Simulation summary

- Ti6SiN4 [Cmcm]: DFT-r2SCAN net magnetic moment 0.00 μB per atom
- YTa44B90 [C2/m]: DFT-r2SCAN net magnetic moment 0.00 μB per atom
- Ce5Sn3 [I4/mcm]: r²SCAN+rVV10 net magnetic moment 1.09 μB per atom
- Sr15Ni16CrO48 [P1]: r²SCAN+U (remark: the magnetic order is undecided) net magnetic moment 0.05 μB per atom
- Cs8K8Pb15OsCl48 [P1]: DFT-r2SCAN net magnetic moment 0.00 μB per atom
- Zn4Cr3Ti(P2O7)4 [P1]: r²SCAN+U (remark: the magnetic order is undecided) net magnetic moment 0.32 μB per atom
- Sc15In32GaO72 [P3]: DFT-r2SCAN net magnetic moment 0.00 μB per atom
- Rb2Pd(IO3)6 [R-3]: DFT-r2SCAN net magnetic moment 0.00 μB per atom
- Fe2B2O5 [P-1]: DFT-HSE06 net magnetic moment 0.00 μB per atom
- lanthanum oxyselenide [P-3m1]: DFT-HSE06 net magnetic moment 0.00 μB per atom
- CsSb2O4(PO4) [C2/m]: r²SCAN+rVV10 net magnetic moment 0.00 μB per atom
- Er2Zr3Sn4 [P21/c]: DFT-r2SCAN (remark: 4f moments left out) net magnetic moment 0.00 μB per atom
- Ge3Se2S [C2/m]: HSE06+D3 net magnetic moment 0.00 μB per atom
- YRuSi [P4/nmm]: DFT-r2SCAN net magnetic moment 0.00 μB per atom
- hexagonal chromium disilicide: DFT-r2SCAN net magnetic moment 0.00 μB per atom
- Hf3Si2 [P4/mbm]: r²SCAN+rVV10 net magnetic moment 0.00 μB per atom
- TlSbCl4 [P21/c]: r²SCAN+rVV10 net magnetic moment 0.00 μB per atom
- Ta2Te [P4/nmm]: r²SCAN+D4 net magnetic moment 0.00 μB per atom
- Zr23NbN12 [Pmm2]: DFT-r2SCAN net magnetic moment 0.00 μB per atom
- ZnAlBiTe [R3m]: r²SCAN+rVV10 net magnetic moment 0.00 μB per atom
- Y2Hf2N3 [R-3m]: DFT-PBEsol net magnetic moment 0.00 μB per atom
- Ag2Cd(CO3)2 [R-3]: DFT-HSE06 net magnetic moment 0.00 μB per atom
- AgGa3As2Te2 [P-4m2]: r²SCAN+rVV10 net magnetic moment 0.00 μB per atom
- Y3In5S12 [P21/m]: DFT-r2SCAN net magnetic moment 0.00 μB per atom
- ilmenite-type ZnTiO3 [R-3]: optB86b-vdW net magnetic moment 0.00 μB per atom
- MgSnTeO6 [P-31c]: DFT-r2SCAN net magnetic moment 0.00 μB per atom
- In2Ga3P3S3 [Pmm2]: DFT-r2SCAN net magnetic moment 0.00 μB per atom
- Ni2Ga3 [P-3m1]: r²SCAN+rVV10 net magnetic moment 0.00 μB per atom
- BaZrGe3O9 [P-6c2]: DFT-r2SCAN net magnetic moment 0.00 μB per atom
- PrIrI [P-3m1]: r²SCAN+rVV10 (remark: 4f moments left out) net magnetic moment 0.00 μB per atom
- Sr7CoRh8Te8O48 [P1]: DFT-HSE06 (remark: the magnetic order is undecided) net magnetic moment 0.15 μB per atom
- Ag2BiSbSe4 [I-4m2]: r²SCAN+rVV10 net magnetic moment 0.00 μB per atom